First-principles data

PET-OMAD-S (machine-learned potential) run on TaHf3Se7Te (space group #156), neutral vacant selenium site (site 5 of 7), 36-atom host supercell, chemical potentials taken from the elemental phases (remark: doubtful: it includes the strain energy of another functional's geometry) finished: energy of formation = 3.26 eV